Relaxed structures from a DFT study of these cases:
- a C vacancy with 2 N in place of 2 Si beside it near the interface of SiO2 on the polar faces of 4H-SiC
- a C vacancy near the interface of SiO2 on the polar faces of 4H-SiC

They can include metastable forms and reference structures, such as a clean host or a free molecule. Learned potentials proposed many of the starting structures, and made any amorphous part.

A periodic cell (C90H8N2O63Si118, charge -4), relaxed in r2SCAN:
281
Lattice="11.0972 0 0 -0.4268 11.089 0 -0.8096 0.6209 25.9901" pbc="T T T"
C 4.032 4.653 0.481
C 4.903 1.647 0.625
C 3.142 7.646 0.622
C 7.924 1.064 0.728
C 1.854 2.401 0.737
C 0.944 5.313 0.728
C 6.136 6.875 0.691
C 8.246 9.04 0.698
C 2.28 10.58 0.744
C 10.811 0.12 0.752
C 9.973 3.074 0.769
C 6.995 3.91 0.774
C 9.15 6.078 0.813
C 0.147 8.302 0.792
C 5.271 9.828 0.77
Si 3.595 2.917 1.22
Si 2.732 5.869 1.177
Si 5.7 5.146 1.306
Si 4.854 8.095 1.341
Si 1.857 8.835 1.335
Si 7.001 10.333 1.282
Si 1.412 0.685 1.372
Si 6.556 2.196 1.352
Si 0.57 3.584 1.386
Si 8.699 4.33 1.395
Si -0.259 6.599 1.439
Si 7.822 7.337 1.362
Si 9.947 9.514 1.384
Si 4.001 11.059 1.352
Si 9.602 1.38 1.496
C 3.579 2.92 3.138
C 2.717 5.855 3.114
C 1.417 0.679 3.237
C 6.549 2.166 3.223
C 5.693 5.124 3.196
C 7.841 7.327 3.237
C 4.845 8.083 3.209
C 1.865 8.815 3.212
C 6.997 10.319 3.186
C 3.995 11.052 3.218
C 9.548 1.405 3.323
C 0.573 3.625 3.252
C 8.693 4.362 3.264
C -0.263 6.585 3.282
C 9.961 9.534 3.257
Si 3.13 1.199 3.82
Si 5.271 3.394 3.842
Si 2.292 4.143 3.813
Si 4.412 6.352 3.82
Si 1.46 7.079 3.847
Si 6.553 8.587 3.835
Si 6.138 0.441 3.853
Si 0.157 1.909 3.904
Si 8.246 2.634 3.91
Si 10.403 4.855 3.898
Si 7.402 5.603 3.871
Si 9.546 7.816 3.896
Si 3.569 9.314 3.85
Si 0.584 10.038 3.877
Si 8.684 10.771 3.897
C 6.125 0.425 5.731
C 3.109 1.208 5.684
C 5.268 3.384 5.742
C 2.295 4.141 5.714
C 4.424 6.34 5.725
C 1.453 7.077 5.733
C 6.562 8.571 5.732
C 3.567 9.305 5.724
C 0.139 1.909 5.779
C 8.235 2.634 5.793
C 10.391 4.857 5.774
C 7.406 5.603 5.76
C 9.549 7.816 5.776
C 0.584 10.034 5.763
C 8.693 10.764 5.772
Si 3.95 11.071 6.306
Si 1.429 0.685 6.388
Si 9.524 1.402 6.418
Si 6.515 2.13 6.421
Si 3.559 2.902 6.375
Si 0.594 3.636 6.378
Si 8.678 4.36 6.408
Si 5.7 5.105 6.388
Si 2.726 5.854 6.383
Si -0.252 6.584 6.384
Si 7.831 7.339 6.387
Si 4.85 8.071 6.36
Si 1.876 8.8 6.388
Si 9.977 9.542 6.417
Si 6.983 10.295 6.394
C 3.884 11.104 8.111
C 3.545 2.916 8.242
C 0.596 3.643 8.247
C 4.865 8.082 8.246
C 1.413 0.69 8.251
C 9.503 1.394 8.294
C 6.484 2.11 8.317
C 8.68 4.351 8.291
C 5.718 5.104 8.28
C 2.737 5.863 8.274
C -0.245 6.586 8.256
C 7.838 7.345 8.265
C 1.88 8.788 8.257
C 9.976 9.544 8.299
C 6.969 10.299 8.276
Si 5.159 9.907 8.702
Si 1.861 2.402 8.893
Si 10.007 3.104 8.87
Si 6.951 3.796 8.928
Si 4.005 4.613 8.899
Si 1.036 5.353 8.911
Si 9.133 6.115 8.856
Si 6.141 6.846 8.919
Si 3.182 7.596 8.929
Si 0.186 8.311 8.927
Si 8.249 9.076 8.935
Si 2.27 10.533 8.921
Si -0.702 11.281 8.932
Si 7.771 0.932 9.007
Si 4.742 1.634 9.04
N 4.914 10.371 10.265
C 10.083 3.098 10.728
C 9.164 6.11 10.704
C 2.159 10.491 10.704
C 1.902 2.39 10.786
C 7.031 3.644 10.825
C 4.066 4.579 10.793
C 1.077 5.336 10.819
C 6.199 6.765 10.816
C 3.235 7.566 10.837
C 0.21 8.266 10.814
C 8.308 9.085 10.839
C -0.704 11.291 10.82
C 7.815 1.075 10.974
Si 8.762 4.329 11.138
Si 3.69 2.768 11.287
C 5.454 9.715 11.253
Si 1.511 0.64 11.385
Si 0.652 3.605 11.444
Si 5.806 4.994 11.4
Si 2.809 5.825 11.44
Si -0.232 6.551 11.407
Si 7.895 7.31 11.421
Si 1.955 8.857 11.409
Si 10.054 9.546 11.413
Si 9.6 1.442 11.488
N 6.883 2.207 11.562
Si 4.929 7.987 11.601
Si 7.104 10.357 11.641
C 8.817 4.335 12.859
C 6.742 2.163 13.132
C 1.541 0.656 13.268
C 3.676 2.833 13.331
C 5.875 5.048 13.277
C 2.851 5.818 13.35
C -0.217 6.514 13.316
C 7.963 7.257 13.331
C 1.955 8.773 13.307
C 10.09 9.546 13.298
C 0.634 3.6 13.407
C 9.659 1.445 13.464
C 4.993 7.981 13.536
C 7.154 10.263 13.489
C 4.115 10.916 13.694
Si 5.42 3.333 13.812
Si 7.698 5.418 13.819
Si 6.224 0.414 13.911
Si 3.274 1.075 13.935
Si 8.424 2.856 13.881
Si 10.274 4.778 13.871
Si 1.501 7.053 13.889
Si 9.675 7.801 13.863
Si 0.713 10.027 13.88
Si 0.301 1.848 13.992
Si 2.35 4.122 13.962
Si 4.612 6.236 13.957
Si 6.737 8.507 14.044
Si 8.837 10.777 14.009
Si 3.638 9.22 14.072
C 8.786 4.395 15.176
H 1.35 7.069 15.345
O 6.402 0.746 15.525
O 5.58 3.47 15.486
O 9.645 7.92 15.509
O 0.781 10.208 15.541
O 2.956 1.175 15.599
O 2.123 4.389 15.615
O 4.815 6.009 15.595
O 0.424 1.629 15.682
O 7.11 8.545 15.694
O 3.321 8.809 15.694
O 8.906 10.518 15.653
Si 1.593 0.561 16.203
Si 8.623 9.002 16.162
H 8.762 4.435 16.263
Si 5.254 4.713 16.459
Si 6.295 0.845 17.096
H 10.41 1.641 17.063
Si 2.503 5.004 17.058
Si 3.095 8.149 17.133
O 2.548 6.615 17.175
O 3.965 4.377 17.401
O 7.461 1.897 17.47
O 6.357 5.081 17.597
O 4.924 1.498 17.719
O 8.927 8.963 17.736
O 4.554 8.175 17.84
O 6.074 10.446 17.763
O 1.304 11.449 17.819
O 10.062 1.494 17.961
O 2.059 8.973 18.098
O 1.561 4.468 18.277
Si 8.697 2.166 18.443
O 8.884 3.779 18.599
Si 5.641 9.099 18.564
O 9.03 6.497 18.759
Si 8.469 8.013 18.94
O 6.858 8.097 18.945
Si 1.523 10.262 18.915
Si 4.579 2.202 19.138
Si 5.924 4.99 19.186
O 3.007 2.538 19.35
O 5.478 3.475 19.507
Si 8.759 5.093 19.528
Si 1.9 3.667 19.647
H 4.899 5.955 19.571
O 0.113 10.032 19.684
O 8.25 1.453 19.83
O 5.017 9.576 19.971
O 7.25 5.225 20.096
O 2.593 10.58 20.127
O 0.521 3.013 20.207
O 5.019 1.134 20.262
O 9.061 8.623 20.308
Si 4.134 10.732 20.642
O 9.807 4.901 20.741
O 2.436 4.661 20.848
Si -0.965 9.709 20.841
Si 8.712 1.17 21.337
Si -0.494 3.615 21.335
O 9.308 10.999 21.37
O 1.038 6.691 21.743
O 9.557 2.486 21.779
O -0.197 9.025 22.091
O 7.369 0.941 22.232
Si 1.678 5.255 22.163
O 4.557 10.65 22.205
O 0.463 4.207 22.518
Si 0.197 7.626 22.77
Si 5.62 11.536 23.074
O 9.951 6.808 23.199
O 2.566 5.54 23.474
O 5.176 1.581 23.785
O 1.152 7.892 24.045
O 8.83 4.471 24.067
O 4.097 3.713 24.201
O 2.598 1.592 24.339
O 9.714 2.04 24.322
O 5.075 6.013 24.291
O 3.919 8.206 24.267
O 6.648 8.275 24.259
O 2.335 10.123 24.308
O 8.679 10.388 24.314
O 6.142 10.681 24.32
O -0.035 11.269 24.317
Si 9.564 5.89 24.477
Si 3.68 5.191 24.614
Si 4.049 2.216 24.745
Si 5.303 7.531 24.829
Si 2.424 8.579 24.782
Si 7.293 9.686 24.85
Si 1.466 11.336 24.904
Si 9.598 11.638 24.898
Si 8.753 3.147 25.048
O 7.385 2.19 25.301
O -0.118 5.69 25.276
O 8.507 6.768 25.343
H 0.957 3.039 25.633
H 6.227 4.519 25.671
H -0.694 8.874 25.688
H 4.43 10.46 25.669

A periodic cell (C90H8N2O63Si118, charge -4), relaxed in r2SCAN:
281
Lattice="11.0972 0 0 -0.4268 11.089 0 -0.8096 0.6209 25.9901" pbc="T T T"
C 4.067 4.668 0.485
C 4.952 1.665 0.636
C 3.18 7.67 0.626
C 7.975 1.087 0.746
C 0.99 5.334 0.737
C 6.173 6.897 0.697
C 8.291 9.069 0.699
C 10.865 0.147 0.758
C 1.911 2.419 0.754
C 10.025 3.097 0.77
C 7.043 3.933 0.771
C 9.198 6.108 0.811
C 0.201 8.329 0.807
C 5.315 9.851 0.787
C 2.33 10.605 0.764
Si 3.652 2.933 1.24
Si 2.781 5.892 1.186
Si 5.738 5.162 1.305
Si 7.045 10.355 1.297
Si 1.467 0.708 1.4
Si 6.6 2.221 1.36
Si 0.621 3.599 1.394
Si 8.75 4.356 1.381
Si -0.209 6.626 1.445
Si 7.866 7.364 1.36
Si 4.892 8.12 1.354
Si 1.909 8.862 1.359
Si 9.998 9.54 1.388
Si 4.051 11.085 1.37
Si 9.663 1.407 1.503
C 2.772 5.877 3.129
C 6.603 2.188 3.233
C 3.628 2.932 3.167
C 5.741 5.153 3.197
C 7.889 7.354 3.238
C 4.886 8.119 3.231
C 1.926 8.841 3.245
C 7.047 10.337 3.201
C 4.053 11.079 3.246
C 1.491 0.694 3.272
C 9.613 1.422 3.332
C 0.632 3.642 3.26
C 8.754 4.391 3.25
C -0.205 6.615 3.289
C 10.014 9.562 3.269
Si 5.321 3.424 3.834
Si 2.347 4.162 3.833
Si 4.461 6.385 3.828
Si 6.599 8.608 3.846
Si 6.191 0.463 3.874
Si 3.199 1.21 3.882
Si 0.228 1.925 3.911
Si 8.312 2.66 3.889
Si 10.469 4.88 3.889
Si 7.454 5.627 3.857
Si 1.516 7.102 3.866
Si 9.596 7.839 3.893
Si 3.625 9.358 3.902
Si 0.639 10.061 3.898
Si 8.729 10.793 3.91
C 5.322 3.419 5.729
C 2.361 4.157 5.735
C 7.46 5.627 5.743
C 4.466 6.385 5.736
C 6.182 0.452 5.762
C 3.205 1.204 5.785
C 0.226 1.92 5.792
C 8.321 2.667 5.755
C 10.466 4.882 5.761
C 1.51 7.114 5.762
C 9.597 7.837 5.777
C 6.602 8.595 5.751
C 3.628 9.359 5.808
C 0.635 10.057 5.794
C 8.733 10.781 5.791
Si 1.509 0.694 6.434
Si 9.599 1.428 6.385
Si 6.6 2.179 6.372
Si 3.636 2.925 6.416
Si 0.662 3.655 6.382
Si 8.754 4.391 6.364
Si 5.743 5.143 6.359
Si 2.776 5.875 6.391
Si -0.199 6.608 6.382
Si 7.876 7.356 6.378
Si 4.897 8.108 6.41
Si 1.929 8.84 6.43
Si 10.02 9.561 6.416
Si 7.015 10.314 6.422
Si 4.066 11.096 6.474
C 9.608 1.419 8.247
C 6.607 2.18 8.213
C 8.772 4.395 8.228
C 5.747 5.149 8.232
C 1.514 0.682 8.33
C 3.644 2.929 8.293
C 0.664 3.651 8.258
C 2.775 5.875 8.286
C -0.196 6.613 8.26
C 7.874 7.361 8.256
C 4.9 8.11 8.316
C 1.931 8.846 8.329
C 10.014 9.561 8.299
C 7.003 10.315 8.319
C 4.079 11.13 8.404
Si 7.032 3.882 8.787
Si 9.174 6.133 8.84
Si 7.882 0.978 8.89
Si 1.943 2.424 8.924
Si 10.062 3.129 8.853
Si 4.055 4.636 8.914
Si 1.071 5.363 8.914
Si 6.174 6.848 8.911
Si 3.199 7.586 8.942
Si 0.21 8.336 8.922
Si 8.282 9.086 8.924
Si -0.646 11.291 8.923
Si 5.28 9.849 9.015
Si 2.408 10.57 9.011
Si 4.98 1.81 9.224
C 6.997 3.637 10.637
C 10.071 3.101 10.716
C 9.137 6.094 10.693
C 7.765 1.113 10.796
C 1.909 2.393 10.822
C 4.058 4.588 10.817
C 1.062 5.332 10.823
C 6.173 6.762 10.807
C 3.188 7.532 10.845
C 0.172 8.296 10.808
C 8.218 9.105 10.817
C -0.667 11.273 10.811
N 6.627 2.159 10.925
C 2.489 10.48 10.94
C 5.137 9.827 10.967
Si 8.701 4.284 11.127
Si 3.706 2.776 11.339
Si 1.526 0.66 11.418
Si 5.799 4.955 11.414
Si -0.267 6.539 11.398
Si 7.863 7.303 11.399
Si 1.903 8.764 11.45
Si 9.977 9.554 11.408
Si 9.544 1.457 11.472
Si 0.627 3.601 11.455
Si 2.786 5.796 11.458
Si 4.892 8.016 11.493
Si 6.905 10.412 11.474
N 3.942 10.649 11.634
C 8.72 4.268 12.857
C 4.014 10.868 13.215
C 1.473 0.636 13.265
C 5.831 5.001 13.321
C -0.289 6.496 13.294
C 7.902 7.243 13.294
C 1.866 8.733 13.32
C 10.006 9.534 13.281
C 7.021 10.262 13.349
C 3.642 2.839 13.405
C 0.59 3.596 13.414
C 2.798 5.804 13.367
C 4.924 7.994 13.423
C 9.599 1.435 13.456
Si 3.198 1.078 13.846
Si 7.651 5.396 13.825
Si 9.597 7.781 13.845
C 6.677 2.096 13.899
Si 10.196 4.753 13.855
Si 4.568 6.239 13.931
Si 1.417 7.004 13.893
Si 0.614 10.002 13.879
Si 8.72 10.767 13.939
Si 6.158 0.397 13.976
Si 0.238 1.846 13.981
Si 8.316 2.814 13.964
Si 5.387 3.307 14.047
Si 2.306 4.113 14.006
Si 6.661 8.502 13.953
Si 3.557 9.154 14.022
C 8.791 4.442 15.182
H 1.242 7.052 15.338
O 3.024 0.909 15.505
O 9.55 7.918 15.489
O 0.667 10.172 15.538
O 4.743 6.208 15.59
O 6.986 8.517 15.602
O 8.728 10.487 15.586
O 5.407 11.131 15.586
O 0.489 1.64 15.658
O 5.303 3.662 15.691
O 2.084 4.399 15.664
O 3.309 8.866 15.663
Si 8.479 8.968 16.117
Si 1.592 0.507 16.165
H 8.81 4.552 16.262
Si 5.114 4.972 16.57
H 10.366 1.653 17.016
Si 6.119 0.569 17.067
Si 2.357 5.097 17.098
O 2.321 6.718 17.127
Si 3.045 8.177 17.104
O 7.36 1.604 17.243
O 3.85 4.688 17.555
O 4.816 1.333 17.699
O 6.241 5.316 17.691
O 8.708 8.893 17.701
O 4.492 8.06 17.831
O 1.278 11.485 17.785
O 9.952 1.463 17.874
O 6.016 10.307 17.934
O 2.092 9.069 18.078
Si 8.518 2.043 18.282
O 1.441 4.489 18.301
O 8.618 3.672 18.437
O 8.898 6.391 18.659
Si 5.526 8.958 18.672
Si 8.363 7.905 18.919
Si 1.48 10.311 18.905
Si 4.558 2.125 19.084
O 6.755 7.99 19.101
O 3.011 2.557 19.266
O 5.518 3.381 19.323
Si 5.865 4.958 19.259
Si 8.664 4.965 19.413
Si 1.878 3.639 19.623
O 0.047 10.017 19.596
O 8.126 1.381 19.715
H 4.829 5.8 19.846
O 4.789 9.437 20.024
O 7.224 5.118 20.138
O 4.982 1.081 20.239
O 0.554 2.888 20.188
O 9.089 8.484 20.235
O 2.482 10.646 20.164
O 9.81 4.754 20.528
Si 4.04 10.706 20.667
O 2.407 4.611 20.842
Si 10.089 9.638 20.762
Si 8.634 1.103 21.217
Si -0.516 3.519 21.244
O 9.197 10.902 21.242
O 9.517 2.393 21.672
O 1.051 6.667 21.733
O -0.199 9.01 22.018
O 7.319 0.902 22.156
Si 1.638 5.208 22.152
O 4.501 10.654 22.219
O 0.384 4.18 22.442
Si 0.227 7.636 22.743
Si 5.603 11.524 23.058
O 9.989 6.817 23.194
O 2.523 5.455 23.479
O 5.2 1.586 23.787
O 1.196 7.935 24.002
O 8.863 4.498 24.078
O 4.17 3.731 24.215
O 9.76 2.07 24.306
O 5.055 6.049 24.276
O 3.953 8.256 24.268
O 6.682 8.287 24.271
O 2.371 10.161 24.318
O 8.707 10.427 24.312
O 6.164 10.682 24.295
O 0.006 11.29 24.329
O 2.626 1.631 24.354
Si 9.61 5.912 24.483
Si 3.681 5.194 24.611
Si 4.088 2.235 24.759
Si 5.323 7.557 24.832
Si 2.454 8.613 24.781
Si 7.326 9.71 24.848
Si 1.505 11.369 24.923
Si 9.637 11.67 24.9
Si 8.799 3.166 25.052
O 7.441 2.196 25.313
O -0.07 5.715 25.281
O 8.57 6.815 25.343
H 1.017 3.048 25.65
H 6.266 4.535 25.667
H -0.626 8.908 25.702
H 4.472 10.485 25.686

A periodic cell (C90H8N2O63Si118, charge -3, net moment 1 μB), relaxed in r2SCAN:
281
Lattice="11.0972 0 0 -0.4268 11.089 0 -0.8096 0.6209 25.9901" pbc="T T T"
C 4.035 4.646 0.487
C 4.904 1.639 0.628
C 3.143 7.633 0.621
C 7.925 1.05 0.728
C 1.851 2.391 0.741
C 0.943 5.307 0.725
C 6.131 6.868 0.696
C 8.245 9.032 0.699
C 2.284 10.567 0.74
C 10.812 0.115 0.755
C 9.979 3.06 0.779
C 7.002 3.898 0.773
C 9.152 6.07 0.811
C 0.148 8.293 0.789
C 5.272 9.82 0.768
Si 3.595 2.909 1.222
Si 2.725 5.861 1.172
Si 5.709 5.136 1.303
Si 4.849 8.091 1.336
Si 1.86 8.824 1.336
Si 6.999 10.327 1.273
Si 1.421 0.668 1.368
Si 6.563 2.184 1.35
Si 0.572 3.586 1.387
Si 8.703 4.323 1.402
Si -0.258 6.59 1.437
Si 7.825 7.326 1.361
Si 9.95 9.503 1.382
Si 4.002 11.048 1.353
Si 9.594 1.373 1.497
C 3.584 2.917 3.132
C 2.718 5.853 3.112
C 1.417 0.677 3.231
C 6.555 2.162 3.224
C 5.695 5.119 3.192
C 7.842 7.325 3.233
C 4.847 8.077 3.205
C 1.865 8.812 3.21
C 6.999 10.32 3.18
C 3.995 11.047 3.217
C 9.555 1.399 3.322
C 0.577 3.618 3.252
C 8.695 4.36 3.266
C -0.26 6.578 3.281
C 9.962 9.527 3.251
Si 3.131 1.201 3.822
Si 2.301 4.138 3.821
Si 4.416 6.347 3.835
Si 6.558 8.58 3.846
Si 6.134 0.442 3.859
Si 0.162 1.905 3.923
Si 8.25 2.638 3.916
Si 5.271 3.393 3.853
Si 10.403 4.851 3.906
Si 7.402 5.602 3.875
Si 1.46 7.079 3.853
Si 9.547 7.813 3.902
Si 3.567 9.311 3.853
Si 0.581 10.034 3.88
Si 8.691 10.761 3.906
C 6.126 0.428 5.729
C 3.107 1.214 5.678
C 5.269 3.388 5.744
C 2.296 4.145 5.714
C 4.425 6.346 5.728
C 1.455 7.078 5.731
C 6.56 8.578 5.732
C 3.568 9.31 5.72
C 0.138 1.913 5.783
C 8.235 2.635 5.792
C 10.392 4.859 5.773
C 7.407 5.606 5.757
C 9.55 7.818 5.773
C 0.584 10.037 5.759
C 8.692 10.767 5.771
Si 3.947 11.076 6.309
Si 1.429 0.688 6.395
Si 9.523 1.404 6.427
Si 6.514 2.131 6.432
Si 3.56 2.902 6.387
Si 0.595 3.64 6.387
Si 8.678 4.362 6.413
Si 5.702 5.109 6.397
Si 2.727 5.856 6.392
Si -0.251 6.587 6.391
Si 7.831 7.342 6.392
Si 4.849 8.078 6.373
Si 1.876 8.803 6.393
Si 9.978 9.544 6.424
Si 6.986 10.299 6.404
C 3.878 11.105 8.1
C 1.411 0.693 8.248
C 3.55 2.907 8.248
C 0.596 3.646 8.248
C 9.502 1.395 8.294
C 6.48 2.106 8.321
C 8.679 4.351 8.287
C 5.719 5.105 8.279
C 2.739 5.863 8.274
C -0.243 6.588 8.255
C 7.839 7.346 8.26
C 4.867 8.09 8.251
C 1.881 8.788 8.253
C 9.979 9.545 8.296
C 6.975 10.299 8.276
Si 5.162 9.918 8.72
Si 1.861 2.402 8.896
Si 10.008 3.105 8.875
Si 6.949 3.791 8.928
Si 4.006 4.608 8.905
Si 1.037 5.356 8.917
Si 9.134 6.117 8.858
Si 6.142 6.851 8.925
Si 3.183 7.599 8.934
Si 0.189 8.315 8.932
Si 8.252 9.076 8.939
Si 2.268 10.534 8.922
Si -0.701 11.282 8.936
Si 7.769 0.933 9.011
Si 4.745 1.607 9.081
N 4.873 10.441 10.254
C 10.082 3.102 10.727
C 9.163 6.112 10.7
C 2.128 10.49 10.695
C 1.895 2.393 10.785
C 7.032 3.644 10.823
C 4.065 4.577 10.793
C 1.077 5.339 10.818
C 6.201 6.763 10.813
C 3.236 7.57 10.832
C 0.21 8.266 10.813
C 8.318 9.085 10.835
C -0.715 11.296 10.818
C 7.811 1.086 10.972
Si 8.763 4.333 11.14
C 5.458 9.724 11.216
Si 3.679 2.767 11.289
Si 1.499 0.644 11.389
Si 0.648 3.61 11.448
Si 5.804 5.002 11.403
Si 2.81 5.831 11.441
Si -0.233 6.554 11.41
Si 7.896 7.313 11.421
Si 1.952 8.859 11.411
Si 10.056 9.548 11.415
Si 9.594 1.448 11.492
N 6.879 2.218 11.554
Si 4.934 8.012 11.582
Si 7.095 10.351 11.624
C 8.816 4.34 12.859
C 6.739 2.171 13.124
C 1.536 0.663 13.267
C 3.677 2.837 13.321
C 5.873 5.053 13.274
C 2.849 5.824 13.347
C -0.22 6.519 13.315
C 7.961 7.263 13.327
C 1.953 8.779 13.305
C 10.089 9.551 13.297
C 0.632 3.605 13.406
C 9.654 1.451 13.461
C 4.992 7.992 13.521
C 7.149 10.268 13.474
C 4.109 10.928 13.707
Si 5.417 3.339 13.812
Si 7.696 5.424 13.818
Si 6.219 0.42 13.906
Si 3.271 1.082 13.941
Si 8.42 2.861 13.88
Si 10.272 4.783 13.872
Si 1.499 7.06 13.889
Si 9.672 7.806 13.862
Si 0.711 10.034 13.881
Si 0.296 1.852 13.993
Si 2.349 4.129 13.961
Si 4.612 6.247 13.952
Si 6.733 8.515 14.039
Si 8.83 10.782 14.003
Si 3.638 9.23 14.071
C 8.78 4.397 15.175
H 1.345 7.072 15.345
O 6.423 0.759 15.515
O 5.576 3.476 15.482
O 9.641 7.924 15.507
O 0.783 10.217 15.54
O 2.942 1.2 15.6
O 2.127 4.389 15.612
O 4.819 6.019 15.587
O 8.9 10.523 15.645
O 0.411 1.633 15.681
O 7.105 8.552 15.686
O 3.322 8.803 15.688
Si 1.586 0.572 16.204
Si 8.618 9.008 16.158
H 8.755 4.435 16.262
Si 5.255 4.722 16.454
Si 6.296 0.848 17.088
H 10.406 1.642 17.064
Si 2.503 5.007 17.055
Si 3.093 8.151 17.129
O 2.543 6.618 17.171
O 3.967 4.386 17.398
O 7.457 1.902 17.475
O 6.361 5.087 17.591
O 4.923 1.497 17.712
O 8.925 8.97 17.732
O 4.549 8.177 17.843
O 6.071 10.446 17.751
O 1.297 11.456 17.82
O 10.059 1.492 17.963
O 2.056 8.978 18.091
O 1.563 4.469 18.275
Si 8.697 2.169 18.441
O 8.889 3.782 18.598
Si 5.641 9.101 18.557
O 9.035 6.503 18.758
Si 8.469 8.016 18.934
O 6.858 8.098 18.94
Si 1.524 10.266 18.91
Si 4.584 2.205 19.129
Si 5.926 4.995 19.18
O 3.012 2.537 19.348
O 5.48 3.48 19.5
Si 8.76 5.097 19.523
Si 1.903 3.664 19.64
H 4.901 5.959 19.569
O 0.119 10.033 19.691
O 8.251 1.46 19.832
O 5.027 9.582 19.97
O 7.252 5.228 20.093
O 2.597 10.584 20.121
O 0.525 3.013 20.209
O 5.025 1.14 20.259
O 9.058 8.628 20.305
Si 4.138 10.737 20.629
O 9.806 4.903 20.742
O 2.438 4.658 20.85
Si -0.967 9.711 20.837
Si 8.719 1.174 21.333
Si -0.494 3.617 21.328
O 9.312 11.001 21.378
O 1.044 6.694 21.745
O 9.561 2.488 21.789
O -0.209 9.024 22.098
O 7.38 0.942 22.243
Si 1.676 5.253 22.156
O 4.553 10.658 22.202
O 0.458 4.212 22.52
Si 0.192 7.623 22.762
Si 5.625 11.531 23.062
O 9.951 6.796 23.201
O 2.562 5.538 23.478
O 5.195 1.576 23.802
O 8.814 4.462 24.088
O 1.138 7.886 24.053
O 4.09 3.705 24.212
O 2.607 1.578 24.345
O 9.732 2.038 24.329
O 5.079 5.998 24.306
O 3.917 8.187 24.267
O 6.652 8.26 24.273
O 2.343 10.109 24.315
O 8.684 10.379 24.33
O 6.141 10.668 24.314
O -0.031 11.256 24.322
Si 9.565 5.88 24.473
Si 3.675 5.186 24.606
Si 4.057 2.207 24.741
Si 5.303 7.521 24.828
Si 2.422 8.56 24.772
Si 7.291 9.68 24.846
Si 1.471 11.323 24.895
Si 9.603 11.631 24.894
Si 8.764 3.132 25.051
O 7.404 2.161 25.314
O -0.12 5.673 25.281
O 8.51 6.757 25.346
H 0.953 3.029 25.637
H 6.23 4.51 25.669
H -0.69 8.866 25.684
H 4.435 10.447 25.666
